{"formula": "cubic VCoSi", "sg": "F-43m", "case": "(001) in-plane biaxial strain of +2%", "xc": "r2SCAN meta-GGA", "remark": "doubtful", "ε_∞ (isotropic average)": 25.00, "long-wavelength refractive index n_∞ averaged over polarisation directions": 5.000}